formula & space group & system & method & remark & result & lab value \\
\hline
CsCl-type CoSi & Pm-3m & - & WC & - & density of states within about 0.2 eV of the Fermi level 0.893 states/eV per atom; mean Fermi velocity 2.477 10⁵ m/s; spin polarisation near the Fermi level -57.57 %; largest spin moment on one atom 0.516 μB & - \\
orthorhombic SnTi$_{3}$ & - & shear strain of +3.38% between the [100] and [010] directions & GGA-PBEsol & - & density of states within about 0.2 eV of the Fermi level 1.008 states/eV per atom; energy relative to the unstrained cell 2.353 meV/atom; shear stress 1.194 GPa & - \\
AsCoSc$_{2}$ & Amm2 & (010) plane strained biaxially by +2.4% & WC & - & density of states within about 0.2 eV of the Fermi level 0.543 states/eV per atom; mean Fermi velocity 2.047 10⁵ m/s & - \\
Al$_{2}$C$_{2}$Cr$_{3}$Nb & P3m1 & (0001) plane strained biaxially by -2% & PBEsol+SOC & doubtful: the average over energy may be far from the value at the Fermi level itself, and can even change the other way & density of states within about 0.2 eV of the Fermi level 0.697 states/eV per atom & - \\
bct Sn & I4/mmm & - & r²SCAN & - & density of states within about 0.2 eV of the Fermi level 0.516 states/eV per atom; mean Fermi velocity 15.73 10⁵ m/s; shear modulus (Hill average) 11.29 GPa; Young's modulus (Hill average) 31.57 GPa; elastic constant C11 60.72 GPa; elastic constant C12 39.31 GPa & Sn (I41/amd): shear modulus 18.4 GPa (cast); Sn (β, I41/amd): Young's modulus 54 GPa \\
ordered RuGe$_{0.4}$Si$_{0.6}$ & P2/m & using the Co$_{5}$Ge$_{2}$Si$_{3}$ cell parameters & WC & - & density of states within about 0.2 eV of the Fermi level 0.219 states/eV per atom & - \\
Hf2Mn3Fe & R-3m & +2.25% biaxial strain in the (10-10) plane & r²SCAN & - & density of states within about 0.2 eV of the Fermi level 0.585 states/eV per atom; spin polarisation near the Fermi level 27.50 %; largest spin moment on one atom 2.175 μB & - \\
BaLuCuNiO5 & P4mm & - & MVS & - & density of states within about 0.2 eV of the Fermi level 0.409 states/eV per atom & - \\
Au$_{2}$In$_{3}$Sb$_{2}$ & Fmm2 & using the Au$_{2}$In$_{3}$Bi$_{2}$ cell parameters & GGA-PBEsol & - & density of states within about 0.2 eV of the Fermi level 0.455 states/eV per atom & - \\
BNi & Cmcm & - & r²SCAN & - & density of states within about 0.2 eV of the Fermi level 0.269 states/eV per atom; mean Fermi velocity 4.813 10⁵ m/s & - \\
ordered Zr$_{0.5}$Ti$_{0.5}$Pd & P4/mmm & (001) plane strained biaxially by -0.5% & MS-PBEl & - & density of states within about 0.2 eV of the Fermi level 0.814 states/eV per atom; mean Fermi velocity 4.112 10⁵ m/s; energy relative to the unstrained cell 0.520 meV/atom; mean in-plane stress, positive in tension -1.070 GPa & - \\
TiNb6Ga & Amm2 & - & r²SCAN & - & density of states within about 0.2 eV of the Fermi level 1.055 states/eV per atom & - \\